formula	space group	system	theory	remark	result
bare InAs(110)	-	N atom (in H3N2; bonded to 2 H and N, and to In of the surface) of the adsorbed product of the step N2H4 → NHNH2* + H* (N2H4 dissociates at a bond to H), coverage 0.64 per nm²	PBEsol ΔSCF on r2SCAN+rVV10 geometries	not checked against measurements; the product may have lower forms	core-level N 1s binding-energy shift (relative to N bonded to 2 H and N in gaseous N2H4) -1.21 eV
AlN	-	Au-for-Al substitution, charge -2, atom: N with 3 Al at 1.81 Å and 1 Au at 2.29 Å, 2.3 Å from the defect	r2SCAN ΔSCF	such values missed their lab check	core-level N 1s binding-energy shift (relative to the perfect crystal) -2.04 eV; initial-state part of the N 1s shift (relative to the perfect crystal) -1.71 eV; final-state (screening) part of the N 1s shift (relative to the perfect crystal) -0.33 eV
TMS-functionalized α-cristobalite SiO2(101) with 2.4 O-TMS and 2.4 OH per nm²	-	N atom (in a molecule with no bond to the surface; bonded to 2 C and Hf; one of 3 alike) of intact adsorbed HfCp(NMe2)3, θ = 0.61 nm⁻²	HSE06 ΔSCF on r2SCAN+rVV10 geometries	not checked against measurements; one of several forms of this termination	core-level N 1s binding-energy shift (relative to N bonded to 2 C and Hf in gaseous HfCp(NMe2)3, a mean over 3 such atoms) -0.74 eV
ordered Hf0.5Zr0.5O2	#7	Ti-for-Hf substitution adjacent to a N-for-O substitution, polar orthorhombic phase, Hf and Zr in alternate (001) planes, charge -1, on the O site with 2 Hf at 2.12 to 2.24 Å and 2 Zr at 2.15 to 2.26 Å, atom: N with 1 Ti at 1.90 Å, 2 Zr at 2.15 to 2.26 Å and 1 Hf at 2.23 Å, part of the defect	PBEsol ΔSCF on r2SCAN geometries	such values missed their lab check	core-level N 1s binding-energy shift (relative to N on O's site at charge -1) 0.27 eV
pristine monoclinic HfO2(-111)	-	N atom (bonded to N and C, and to Hf of the surface) of intact adsorbed benzotriazole, θ = 0.76 nm⁻²	PBEsol ΔSCF on r2SCAN+rVV10 geometries	not checked against measurements; at best metastable, as a reacted form is lower; less sure, as electrons probably drifted into a level that the hole pulls down	core-level N 1s binding-energy shift (relative to N bonded to N and C in gaseous benzotriazole) 0.85 eV
(0001) surface of ruthenium with every fcc hollow occupied by one hydrogen atom	-	N atom (in C12H33HfN4, which has no bond to the surface; bonded to 2 C and Hf; one of 3 alike) of reacted Hf(NEtMe)4 (turned into C12H33HfN4 (with H from the slab, with no bond to the surface)), θ = 0.63 nm⁻²	PBEsol ΔSCF on r2SCAN+rVV10 geometries	not checked against measurements; other products may be lower; the hole is probably overscreened in this small cell	core-level N 1s binding-energy shift (relative to N bonded to 2 C and Hf in gaseous Hf(NEtMe)4, after adding the adsorbate-free surface's work function) 1.11 eV
(0001) face of beta-Si3N4 bearing 6.0 OH and 6.0 NH species per square nanometre	-	N atom (in C11H24HfN3; bonded to H, 2 C and Hf) of reacted HfCp(NMe2)3 (turned into C11H24HfN3 (with H from the slab, on O)), θ = 0.67 nm⁻²	PBEsol ΔSCF on r2SCAN+rVV10 geometries	not checked against measurements; the surface is metastable, as it has a lower form; other products may be lower	core-level N 1s binding-energy shift (relative to N bonded to 2 C and Hf in gaseous HfCp(NMe2)3, a mean over 3 such atoms) 2.31 eV
amorphous InGaZnO4 with 6.9 OH per nm²	-	N atom (in C6H16HfN2; bonded to 2 C and Hf) of the adsorbed product of the step O-H* + O-Hf(NEtMe)3* → (O)2Hf(NEtMe)2* + HNEtMe (earlier: Hf(NEtMe)4 binds at O-H and loses NEtMe as HNEtMe), coverage 0.86 per nm²	PBEsol ΔSCF on r2SCAN+rVV10 geometries	not checked against measurements; one small patch, and a learned potential made the glass; the surface is metastable, as it has a lower form; the product may have lower forms	core-level N 1s binding-energy shift (relative to N bonded to 2 C and Hf in gaseous Hf(NEtMe)4) 0.03 eV
hydroxylated SnO2(110) surface of rutile carrying 4.7 terminal plus 4.7 bridging OH per nm²	-	N atom (in H3N2; bonded to H and N, and to Sn of the surface; accepting 2 H bonds from O) of the adsorbed product of the step OH* + N2H4 → NHNH2* + H2O, θ = 0.78 nm⁻²	HSE06 ΔSCF on r2SCAN+rVV10 geometries	not checked against measurements; the product may have lower forms	core-level N 1s binding-energy shift (relative to N bonded to 2 H and N in gaseous N2H4) -1.82 eV
SiO2 over Si3N4	-	N atom (bonded to 1 B at 1.49 Å and 2 Si at 1.77 Å; bonded to the added B; 5.2 Å into the amorphous Si3N4 from the interface) at a Si dangling bond (backed by three N) with B in place of the Si (charge -2; 6.6 Å into the amorphous Si3N4 from the interface) in a stack	PBEsol ΔSCF on HSE06 geometries	atoms' shifts narrowly missed their lab check; one small model of the interface; its carriers may lie in a trap of the stack's own	core-level N 1s binding-energy shift (relative to the same atom without the defect) -1.04 eV; initial-state part of the N 1s shift (relative to the same atom without the defect) -1.08 eV; final-state (screening) part of the N 1s shift (relative to the same atom without the defect) 0.04 eV
TiN(111), with a full layer of O in the places of the next N, and H on one O in three	-	N atom (in C8H27HfN4; bonded to 2 C and Hf) of reacted Hf(NMe2)4 (turned into C8H27HfN4 (with H3 from the slab, on O)), coverage 0.62 per nm²	RPBE ΔSCF on r2SCAN+rVV10 geometries	not checked against measurements; an idealized termination; other products may be lower; the hole is probably overscreened in this small cell; a charge-transfer final state, so the main line may lie higher	core-level N 1s binding-energy shift (relative to N bonded to 2 C and Hf in gaseous Hf(NMe2)4, after adding the adsorbate-free surface's work function) 0.00 eV
amorphous Al2O3 with 7.2 OH groups/nm²	-	N atom (in C16H41HfN4; bonded to 2 C and Hf; one of 3 alike) of reacted Hf(NEt2)4 (turned into C16H41HfN4 (with H from the slab, on O)), θ = 0.45 nm⁻²	r2SCAN ΔSCF on r2SCAN+rVV10 geometries	not checked against measurements; one small patch, and a learned potential made the glass; the surface is metastable, as it has a lower form; other products may be lower	core-level N 1s binding-energy shift (relative to N bonded to 2 C and Hf in gaseous Hf(NEt2)4) -0.30 eV; initial-state part of the N 1s shift (relative to N bonded to 2 C and Hf in gaseous Hf(NEt2)4) 0.16 eV; final-state (screening) part of the N 1s shift (relative to N bonded to 2 C and Hf in gaseous Hf(NEt2)4) -0.46 eV
Si3N4 on the polar faces of GaN	-	N atom (bonded to 4 Ga at 1.94 to 1.99 Å; 3.1 Å from the defect's centre; 6.0 Å into the GaN from the interface at the N face (000-1) of GaN) at an N vacancy (charge 0; spin moment 1 μB; 6.0 Å into the GaN from the interface at the N face (000-1) of GaN) in a stack	PBEsol ΔSCF on HSE06 geometries	atoms' shifts narrowly missed their lab check; one small model of the interface; the mean of any spin-split line	core-level N 1s binding-energy shift (relative to the mean line inside the GaN without the defect) -0.01 eV
bare (110)-oriented molybdenum surface	-	N atom (in C2H6N; bonded to 2 C, and to 2 Mo of the surface) of reacted W(NtBu)2(NMe2)2 (split into C10H24N3W (on Mo) and C2H6N (on Mo)), θ = 0.65 nm⁻²	RPBE ΔSCF on r2SCAN+rVV10 geometries	not checked against measurements; other products may be lower	core-level N 1s binding-energy shift (relative to N bonded to 2 C and W in gaseous W(NtBu)2(NMe2)2, after adding the adsorbate-free surface's work function) -0.29 eV
bare (111)-oriented copper surface	-	N atom (bonded to 2 C and Si, and to Cu of the surface; one of 2 alike) of intact adsorbed SiMe(NMe2)3, θ = 1.14 nm⁻²	r2SCAN ΔSCF on r2SCAN+rVV10 geometries	not checked against measurements; the hole is probably overscreened in this small cell	core-level N 1s binding-energy shift (relative to N bonded to 2 C and Si in gaseous SiMe(NMe2)3, after adding the adsorbate-free surface's work function) 0.61 eV; final-state (screening) part of the N 1s shift (relative to N bonded to 2 C and Si in gaseous SiMe(NMe2)3, after adding the adsorbate-free surface's work function) -2.17 eV
h-BN	-	Mg-for-B substitution adjacent to a Mg-for-B substitution, at the measured lattice, charge 0, atom: N with 1 B at 1.46 Å, 1 N at 1.57 Å and 2 Mg at 2.03 to 2.08 Å, 1.0 Å from the defect	HSE06 ΔSCF on r2SCAN geometries	such values missed their lab check	core-level N 1s binding-energy shift (relative to the perfect crystal) 0.06 eV